First-principles data

* amorphous InGaZnO4 (cooled at 3 K/ps), Ga atom (bonded to 4 O; 2.73 Å from the defect) at interstitial H (charge +1; as a hydroxyl; nearest metals In at 2.5 Å, In at 2.7 Å, In at 2.7 Å, Zn at 2.7 Å and Ga at 2.7 Å): HSE06 on r2SCAN geometries (remark: such values missed their lab check; a learned potential made the glass) nuclear quadrupole coupling constant C_Q of ⁷¹Ga 14.2 MHz